DFT results

Cd2Fr3Cl7 (I4/mmm)
functional: r2SCAN+rVV10
electron effective mass: 0.47 m_e

Nb2MnSr3O9 (P-3m1)
functional: r2SCAN+U
electron effective mass: 1.10 m_e

NbNaTe2 (P63/mmc)
functional: r2SCAN+rVV10
electron effective mass: 0.56 m_e

BaY2TiN4 (Cmcm)
functional: r2SCAN meta-GGA
electron effective mass: 0.43 m_e